First-principles data

m-ZrO2, Sb substitutional on Zr, 1×10²⁰ cm⁻³ of defects in the +1 charge state, neglecting phonon-carrier scattering
functional: HSE06 (partly with r2SCAN force constants) + T-matrix and Boltzmann transport
remark: the same calculation in r2SCAN missed its lab check on dopants that give free carriers; the defect's scattering is probably a little low; the host's anharmonic force constants fit less well than usual
average rate of phonon scattering by defects at 1.5 THz: 2.1 ns⁻¹
average rate of phonon scattering by defects at 2 THz: 9.0 ns⁻¹
average rate of phonon scattering by defects at 3 THz: 75 ns⁻¹
average rate of phonon scattering by defects at 4 THz: 60 ns⁻¹
average rate of phonon scattering by defects at 6 THz: 64 ns⁻¹
average rate of phonon scattering by defects at 8 THz: 93 ns⁻¹

Ca2Pt2Cd in Immm, (010) top surface, current along [100], single crystal with fully diffuse surfaces
functional: r2SCAN + a Boltzmann size-effect model
remark: not checked against measurements; its bulk resistivity comes from a calculation that missed its lab check
film resistivity ρ at t = 5 nm, T = 295 K: 20.2 μΩ·cm
film resistivity ρ at t = 10 nm, T = 295 K: 14.4 μΩ·cm
film resistivity ρ at t = 20 nm, T = 295 K: 11.4 μΩ·cm

an isolated pair of neutral Re and Tl atoms, lowest electronic state found, spin-unrestricted
functional: scalar-relativistic r2SCAN
net number of unpaired spins at a separation of 0.45 Å: 2
net number of unpaired spins at a separation of 0.5 Å: 0.00
net number of unpaired spins at a separation of 0.6 Å: 0.00
net number of unpaired spins at a separation of 0.7 Å: 0.00
net number of unpaired spins at a separation of 0.8 Å: 0.00
net number of unpaired spins at a separation of 0.9 Å: 0.00

low-density amorphous InGaZnO4 (4.75 g/cm³), O atom (bonded to 1 In and 2 Zn; 3.52 Å from the defect) at an O vacancy holding two H (charge 0; as two H on metals; the missing O was bonded to 2 In, 1 Ga and 1 Zn; nearest metals In at 2.0 Å, Ga at 2.3 Å, Zn at 2.6 Å, In at 2.6 Å and Zn at 3.5 Å)
functional: DFT (r2SCAN)
remark: not checked against measurements; a learned potential made the glass; includes a lasting rearrangement of the glass; with the core hole its sign may differ
initial-state ΔBE(O 1s) vs. the O mean in the defect-free film: 0.05 eV
defect-induced initial-state shift in the O 1s binding energy of the same atom: 0.01 eV

reaction iPr-dad* → 2 CH3CH(CH3)NCH* on Al-terminated NiAl(100), iPr-dad: 1,4-diisopropyl-1,4-diazabutadiene
functional: r2SCAN+rVV10//rev-vdW-DF2
remark: not checked against measurements
reaction energy with each species adsorbed separately: -0.91 eV

ordered Ga0.25Al0.75P in P-43m, Sb substitutional on Ga, atomically ordered alloy
functional: DD-RSH-CAM
most positive stable charge state: 2 e

amorphous In-Ga-Zn oxide (In:Ga:Zn = 2:3:1), O atom (of a hydroxyl; neighbours Zn at 1.97 Å (which has 4 O), In at 2.14 Å (5 O), In at 2.55 Å (6 O); H at 0.974 Å; 0.97 Å from the defect) at interstitial H (charge +1; as a hydroxyl; nearest metals Zn at 2.3 Å, Ga at 2.6 Å, In at 2.6 Å, In at 2.7 Å and Ga at 2.9 Å), 1 eV broadening, energy scale calibrated to ZnO's measured peak
functional: r2SCAN with half a core hole
remark: such values missed their lab check; a learned potential made the glass
O K-edge onset energy (σ = 0.25 Mb): 532.84 eV
centre of gravity of the oxygen K-edge X-ray absorption spectrum over 528–548 eV: 540.13 eV
O K-edge XAS peak position (1st of 3 peaks): 534.2 eV
O K-edge absorption peak energy (2nd of 3 peaks): 539.3 eV
energy position of peak 3 of 3 in the O K-edge absorption spectrum: 546.7 eV

clean (111) surface of palladium, I atom (bonded to 3 Pd of the surface; one of 2 alike) of reacted SiH2I2 (split into SiH (on Pd), H (on Pd) and 2 × I (on Pd)), surface coverage 0.95 nm⁻²
functional: RPBE ΔSCF on r2SCAN+rVV10 geometries
remark: not checked against measurements; other products may be lower
I 3d5/2 binding energy shift relative to I bonded to Si in gas-phase SiH2I2 (work function of the adsorbate-free surface added): -2.18 eV